Crystal; Symmetry; System; Functional; Remark; Result
MnSe (manganese monoselenide); No. 194; -; DFT-PBE; not the ground state; "N(E) within ~0.2 eV of EF 0.590 states/eV per atom; average vF 4.323 10⁵ m/s; spin polarization near EF 9.45 %; largest on-site spin moment 4.233 Bohr magnetons"
MgSnGe4O6; -; sheet; DFT-HSE06; doubtful; ionization energy 5.97 eV
MgSnAs2; No. 160; -; PET-OMat-S (machine-learned potential); -; formation energy -0.26 eV per atom
PtCu4; No. 166; -; MEAM (force field); -; "G_VRH 51.75 GPa; modulus of elasticity (Hill average) 140.7 GPa; second-order elastic constant C11 274.0 GPa; second-order elastic constant C12 139.0 GPa; second-order elastic constant C13 118.5 GPa; second-order elastic constant C33 219.2 GPa"